At the HSE06 level, Sr2NF (R-3m) shows a calculated Eg^dir of 2.74 eV, a calculated band gap in the presence of spin-orbit coupling of 2.61 eV, a ρ of 4.56 g cm⁻³ and an energy relative to the most stable decomposition products of -39 meV atom⁻¹.

At the HSE06 level, calcium indium iodide (CaIn2I4) (Pnma) shows a calculated Eg^dir of 2.91 eV and a calculated band gap in the presence of spin-orbit coupling of 2.60 eV.

At the HSE06 level, Ga3IO8 (P-42_1m) shows a calculated Eg^dir of 1.53 eV and a calculated band gap in the presence of spin-orbit coupling of 1.54 eV.

According to HSEsol, chalcopyrite ZnSiAs2 (I-42d) has a calculated Eg^dir of 1.66 eV, a calculated band gap in the presence of spin-orbit coupling of 1.59 eV, a ρ of 4.79 g cm⁻³ and an energy relative to the most stable decomposition products of -106 meV atom⁻¹. As measured, it has a smallest direct gap of 2.12 eV (300 K, reflectance spectra), a band gap of 1.7 eV (chalcopyrite, 300 K, direct) and a density of 4.7 g/cm³ (chalcopyrite).